r2SCAN meta-GGA run on amorphous In-Ga-Zn oxide (In:Ga:Zn = 1:3:2), O atom (bonded to 2 Ga and 1 Zn; 2.63 Å from the defect) at interstitial H (charge -1; as H on metal; nearest metals Zn at 1.8 Å, In at 2.0 Å, Zn at 2.6 Å, Ga at 2.8 Å and Ga at 2.9 Å) (remark: such values missed their lab check; a learned potential made the glass; usually not the lowest form at this charge) finished: ¹⁷O quadrupole coupling constant (C_Q) = 5.12 MHz, electric field gradient asymmetry parameter = 0.23
r2SCAN on PBEsol geometries run on TiSi2 (Fddd), randomly placed Mo atoms on Ti sites, 6.2 per 100 lattice sites, or 19% of the Ti sites finished: approximate relative contribution of titanium to the PDOS at EF = 66 %, approximate relative contribution of silicon to the PDOS at EF = 16 %, approximate relative contribution of molybdenum to the PDOS at EF = 18 %
rev-vdW-DF2 run on CNH(ads) → CN(ads) + H(ads) on Si-terminated IrSi(011), axes b < a < c, at an Si precoverage of 15.3 nm⁻², surface cell area 1.57 nm² (remark: not checked against measurements; the surface itself rearranges; an adsorbed state may be short-lived; the layer is metastable) finished: reaction energy at infinite separation of the adsorbed species = -0.38 eV
RPBE//rev-vdW-DF2 run on CH3CH2OH* → CH3CHOH* + H* on Ir(111) at a MeCp precoverage of 1.9 nm⁻², surface cell area 1.61 nm² finished: ETS − E(separately adsorbed products) = 0.64 eV
r2SCAN+rVV10 run on 2×2 In adatom structure of clean InN(0001), reaction C3H8(g) → CH(CH3)2* + H* (dissociative adsorption; CH(CH3)2 goes to the In adatom and H to the In rest atom) at an adatom and the nearest rest atom (bare In and bare In), 1.30 nm² surface cell (remark: not checked against measurements; its electronic state is in doubt; the path was followed in a higher electronic state; the surface has already gained unpaired spins) finished: precursor-state adsorption energy before reaction (negative = bound) = -0.44 eV
PBE0-D3(BJ) on r2SCAN+rVV10 geometries run on La2Si2O7 glass, reaction Si-O + H2 → Si-H + H-O of one molecule with one Si-O bond, average of 3 typical bonds (remark: barely checked against measurements; a learned potential made the glass; probably about 0.2 eV too low, to judge by coupled cluster on molecules; the search is unsure in glasses with a metal; at some sites the attacked bond doesn't fully break) finished: TS energy (relative to the isolated molecule and bare glass) = 2.41 eV
r2SCAN meta-GGA run on a-InGaZnO4 obtained at a quenching rate of 3 K ps⁻¹, O atom (bonded to 1 In and 2 Ga; 2.96 Å from the defect) at an O vacancy (charge 0; the missing O was bonded to 1 In, 1 Ga and 1 Zn; nearest metals Zn at 1.5 Å, In at 1.6 Å, Ga at 2.6 Å, Ga at 3.3 Å and In at 3.7 Å) (remark: not checked against measurements; a learned potential made the glass; with the core hole its sign may differ) finished: O 1s binding energy shift in the initial-state approximation, relative to the O mean in the pristine film = -0.36 eV, O 1s binding energy shift in the initial-state approximation, relative to the same atom without the defect = 0.04 eV
r2SCAN+rVV10//rev-vdW-DF2 run on decomposition of adsorbed CH2 to adsorbed CH and adsorbed H on silicon-terminated HfSi(210) (indexed with b < c < a) (remark: the same calculation in rev-vdW-DF2 missed its lab check) finished: ETS − EIS, with the adsorbed reactant as initial state = 1.06 eV
HSE06 hybrid DFT run on luzonite Ga3AlAs4, P_i defect, atomically ordered alloy (remark: a lower state may be missing; this method missed its lab check) finished: maximum stable charge state = 1 e, lowest charge state that is stable = -1 e
r2SCAN ΔSCF run on amorphous In-Ga oxide (In:Ga = 2:1), Ga atom (neighbours O at 1.87, 1.90, 1.93 and 2.06 Å; H at 1.75 Å; nearest metal In at 3.17 Å; 1.75 Å from the defect) at an O vacancy holding two H (charge +2; as one H on metal and a hydroxyl; the missing O was bonded to 1 In and 2 Ga; nearest metals Ga at 1.8 Å, Ga at 2.0 Å, In at 2.6 Å, In at 3.3 Å and In at 3.3 Å) (remark: not checked against measurements; a learned potential made the glass; includes a lasting rearrangement of the glass; without the cell's charged background, about 0.2 eV higher per unit of positive charge) finished: gallium 2p core-level binding energy minus its mean value in the film without defects = -0.01 eV
DFT (PBEsol) run on amorphous SiO2 with 4.1 OH/nm², band of the O-H stretch of weakly hydrogen-bonded OH bonded to Si (one mode per cell) at the reacting site before the step O-H* + (O)2MoCl3* → (O)3MoCl2* + HCl (earlier: MoCl5 binds at O-H and loses Cl as HCl, then the grafted group loses Cl as HCl to another O-H), cell area 1.5 nm² (remark: such values missed their lab check in r2SCAN+rVV10; one small patch, and a learned potential made the glass) finished: ω_harm = 3438 cm⁻¹
rev-vdW-DF2 run on CH2NH* dissociation into CH2N* + H* on ScSi(010) (Sc/Si termination, c < a < b setting) (remark: this method missed its lab check) finished: ETS − EIS, with the adsorbed reactant as initial state = 1.05 eV, ETS relative to the gas-phase reactant = -0.69 eV
HSE06 hybrid DFT run on a Ge dangling bond (backed by three O) with added O near the interface of GeO2 on Ge(001), 3.6 Å into the amorphous GeO2 from interface 2 (remark: one site in one model; a nearby site is lower; a lower state of another sort isn't counted; the site was built around H, so may be tight; a lower structure may be missing; the passivant also bonds to other atoms; its rebonding leaves an atom further out short of a bond; not checked against measurements) finished: detachment energy of oxygen as a free atom, with the charge state staying at 0 = 5.15 eV, binding energy Eb with respect to a free O atom (EF at Ge mid-gap, Eb > 0 if bound) = 5.15 eV
PBE0-D3(BJ)//ωB97X-D3(BJ) run on gas-phase dissociative ionization e⁻ + CoCp(vtms) → CoCp⁺ + SiMe3(vinyl) + 2 e⁻, vtms: vinyltrimethylsilane (remark: not checked against measurements) finished: thermochemical threshold at 0 K = 8.68 eV
r2SCAN+rVV10 with PBEsol's Born charges and ε∞ run on perovskite CaTiO3 supercell of 8 formula units with 1 Ti replaced by W and 1 Ca removed, most stable configuration found, fully relaxed, P1 symmetry, pseudocubic a ≤ b ≤ c, clamped single-domain values at 0 K (remark: this method missed its lab check; the perovskite cell's tilts and polarity may come from its cation order; the cell is polar, so this may be a frozen ferroelectric's response; r2SCAN+rVV10 overestimates undoped CaTiO3's permittivity) finished: mean zero-frequency dielectric permittivity ε(0) = 134, εs along a = 119, static permittivity in the b direction = 151, static permittivity parallel to the c axis = 132
HSE06 on r2SCAN geometries run on amorphous GaZnO_x (Ga/Zn = 1/2), O atom (bonded to 1 Ga and 3 Zn; 3.26 Å from the defect) at interstitial H (charge +1; as a hydroxyl; nearest metals Zn at 2.3 Å, Zn at 2.4 Å, Ga at 2.6 Å, Zn at 2.7 Å and Zn at 3.1 Å) (remark: such values missed their lab check; a learned potential made the glass; includes a lasting rearrangement of the glass) finished: ¹⁷O quadrupole coupling constant (C_Q) = 3.20 MHz
r2SCAN meta-GGA run on monoclinic HfO2 (P21/c), La on Hf's site next to Ta on Hf's site, in its lowest form at each charge (remark: not checked against measurements) finished: V_rel (q = -1, EF = VBM) = 12.7 Å^3, relaxation volume of the defect with charge -1, electron chemical potential at the CBM = 11.8 Å^3
r2SCAN molecular dynamics run on zinc-blende ZnS(110), with one H2S for each top Zn, a third of them split into SH and H, recoil ejection of H2S from the surface, kick along the outward normal to the group H2S as a whole, which has 1 S-Zn bond to the surface and whose S lies 0.76 Å below the highest atom, 1.22 nm² cell at 0 K, one trajectory after a recoil of 0.8605 eV finished: surface-normal KE of H2S at 24.99 fs = 0.66 eV, surface-normal KE of H2S at 53.59 fs = 0.41 eV, surface-normal KE of H2S at 90.99 fs = 0.25 eV, surface-normal KE of H2S at 137.19 fs = 0.16 eV, surface-normal KE of H2S at 194.39 fs = 0.12 eV
transition-state theory with Eckart tunneling on r2SCAN-D4//ωB97X-D3(BJ) run on MoOCl2 + SiCl4 abstraction channel of the gas-phase MoOCl3 + SiCl3 reaction (remark: not checked against measurements; overstated, as the saddle lies below the reactants) finished: log10 of the bimolecular rate constant in cm³/(molecule·s) at 100 °C (high-pressure limit) = -11.0, log10 of the bimolecular rate constant in cm³/(molecule·s) at 200 °C (high-pressure limit) = -12.0, log10 of the bimolecular rate constant in cm³/(molecule·s) at 300 °C (high-pressure limit) = -12.7, log10 of the bimolecular rate constant in cm³/(molecule·s) at 400 °C (high-pressure limit) = -13.2
r2SCAN meta-GGA run on N_O substitutional defect near the SiO2/GaN interface, polar-face model, a-SiO2/GaN(0001) Ga-face, interface 1, 0.7 Å into the a-SiO2, site bonded to 2 Ga and 1 Si (remark: one site in one model; shallow levels aren't counted) finished: lowest-energy charge state with the Fermi level at the GaN valence band edge = 1 e, most stable defect charge when the Fermi energy is at the bottom of the GaN conduction band = -1 e
DFT-LDA run on strontium and tungsten co-doped tetragonal-phase ZrO2 (P42/nmc), at 3.12% and 3.12% of cation sites, respectively, stress-free, Zr30SrWO64 SQS supercell, one configuration (remark: the same calculation in r2SCAN+rVV10 missed its lab check) finished: ΔE relative to the polar Pca2_1 phase = -2.5 meV per formula unit
r2SCAN meta-GGA run on tetragonal (P42/nmc) phase of ZrO2 with cation-site V on 6.25% of cation sites and anion-site N on 3.12% of anion sites, stress-free, Zr30V2O62N2 SQS supercell, one configuration (remark: not checked against measurements) finished: computed energy gap (counting any defect levels) = 2.95 eV
HISS run on interstitial C near the interface of nitrided SiO2 on the polar faces of 4H-SiC, 5.6 Å into the amorphous SiO2 from interface 2, the C face, (000-1), of 4H-SiC against nitrided SiO2, bonded to 2 O + 1 Si at charge +2, bonded to 1 O + 2 Si at charge -2, Fermi level at the VBM of 4H-SiC, against graphite (remark: one site in one model; not converged with the cell's size; not checked against measurements) finished: defect formation energy in charge state +2 = 1.74 eV
LAK on r2SCAN geometries run on amorphous GaZnO_x (Ga/Zn = 1/1), O atom (bonded to 1 Ga and 3 Zn; 3.44 Å from the defect) at an O vacancy (charge 0; the missing O was bonded to 2 Ga and 1 Zn; nearest metals Ga at 1.4 Å, Zn at 1.9 Å, Ga at 2.0 Å, Ga at 3.3 Å and Ga at 3.4 Å) (remark: such values missed their lab check; a learned potential made the glass) finished: ¹⁷O quadrupole coupling constant (C_Q) = 2.01 MHz
HSE06 ΔSCF on r2SCAN geometries run on amorphous GaZnO_x (Ga/Zn = 1/5), O atom (of a hydroxyl; neighbours Zn at 2.02 Å (which has 4 O), Zn at 2.06 Å (5 O), Zn at 2.06 Å (4 O); H at 0.975 Å; 0.97 Å from the defect) at interstitial H (charge +1; as a hydroxyl; nearest metals Zn at 2.4 Å, Zn at 2.4 Å, Zn at 2.5 Å, Zn at 2.6 Å and Zn at 2.8 Å) (remark: a learned potential made the glass; includes a lasting rearrangement of the glass; without the cell's charged background, about 0.2 eV higher per unit of positive charge) finished: oxygen 1s core-level binding energy minus its mean value in the film without defects = 1.60 eV
ωB97M-V with measured sublimation enthalpies and rev-vdW-DF2's formation energy of the solid run on the reaction 2 Ni(EtCp)2(g) + SiH3Cl(g) → Ni2Si(s) + 4 cyclo[C(CHCH3)CHCHCHCH](g) + 3 H2(g) + HCl(g) (remark: this method missed its lab check) finished: reaction enthalpy at 298 K = 2.10 eV
r2SCAN meta-GGA run on Ru2Al3 (I4/mmm), He trapped at a vacancy of Al, the lowest of the inequivalent Al sites (remark: not checked against measurements) finished: base-10 logarithm of the number of vacancies per host atom needed to bind half of the helium atoms at 100 °C = -35.9, base-10 logarithm of the number of vacancies per host atom needed to bind half of the helium atoms at 400 °C = -20.2, base-10 logarithm of the number of vacancies per host atom needed to bind half of the helium atoms at 800 °C = -12.8
transition-state theory on r2SCAN+rVV10 run on a-Si:H with 10 at.% H (H12Si108 model), reaction Si-Si + CH3OH → Si-OCH3 + H-Si of one molecule with one Si-Si bond, at one 2.47 Å bond selected for its low-energy transition state, attacked Si coordinated to 4 Si, leaving Si to 4 Si at 102°, 104° and 135° to that bond (remark: not checked against measurements; a learned potential made the glass; other bonds change too; some cells of the glass have a lower form; may be several orders of magnitude too high; the highest of 3 saddles; no tunnelling or back reaction) finished: log₁₀ of the pseudo-first-order rate constant per bond in s⁻¹, in equilibrium with gas at 1 bar and 25 °C = -3.1
HSE06 on r2SCAN geometries run on amorphous phase of In-Ga-Zn-O with 1:1:2 cation stoichiometry, Zn atom (with a share of the trapped electrons; neighbours O at 2.03, 2.04 and 2.04 Å; nearest metal In at 2.77 Å; 2.45 Å from the defect) at interstitial H (charge -1; as a hydroxyl; nearest metals Zn at 2.4 Å, Zn at 2.4 Å, Zn at 2.5 Å, Zn at 2.8 Å and In at 2.9 Å) (remark: such values missed their lab check; a learned potential made the glass; it may ionize in a larger cell; metals trap two of the electrons, and in HSE06 such forms are almost never as stable as charge +1; includes a lasting rearrangement of the glass; the sign means little, as η is near 1) finished: ⁶⁷Zn C_Q = -15.0 MHz, electric field gradient asymmetry parameter = 0.96
binary-encounter-Bethe (BEB) theory on G0W0 levels//ωB97X-D3(BJ) run on gaseous CrCl2, name: chromium dichloride (remark: not checked against measurements) finished: total electron impact ionisation cross-section at 100 eV = 10.1 Å², total electron impact ionisation cross-section at 200 eV = 8.21 Å², total electron impact ionisation cross-section at 500 eV = 4.93 Å², total electron impact ionisation cross-section at 1000 eV = 3.02 Å²
r2SCAN ΔSCF on HSE06 geometries run on amorphous Al2O3/amorphous InGa3Zn2O8 heterostructure, O atom (bonded to 1 H at 1.00 Å and 2 Al at 1.78 to 1.86 Å; bonded to the added H; 1.9 Å into the amorphous Al2O3 from the interface) at an O vacancy with added 2 H (charge +4; 0.4 Å into the amorphous Al2O3 from the interface) in a stack (remark: atoms' shifts narrowly missed their lab check; one small model of the interface; includes a wider rearrangement of the stack; an unsure alignment; the passivant doesn't stay bonded at the defect) finished: O 1s CLS vs. the same atom with the defect absent = 2.31 eV
r2SCAN+rVV10 run on Ca,W-codoped polar orthorhombic Hf0.5Zr0.5O2 (Pca2₁) with 3.12% Ca and 3.12% W on the cation sites, stress-free, single Hf15Zr15CaWO64 special quasirandom structure, collective polarization reversal through the Pbcm intermediate with oxygen crossing the cation planes finished: average anion displacement relative to the cations = 0.699 angstrom, path-averaged effective charge of an anion = -2.03 e